{"formula": "HfZrSSe3", "sg": "Pm", "xc": "LAK", "hole effective mass m_h* harmonically averaged over directions [m0]": 0.632}
{"formula": "monoclinic AgCuNi4Pb2", "sg": "P21/m", "case": "(2+2) SL", "xc": "r2SCAN", "electronic DOS in a window of about ±0.4 eV centered on the Fermi energy [states/eV per atom]": 0.593}
{"formula": "SnSeS", "sg": "P3m1", "case": "2 + 2 superlattice", "xc": "GLLB-SC", "m_e* [m0]": 0.39}
{"formula": "orthorhombic Al3Nb2Pt3", "sg": "Pmmm", "case": "(1+1) SL", "xc": "HSE06", "electronic DOS in a window of about ±0.4 eV centered on the Fermi energy [states/eV per atom]": 0.532}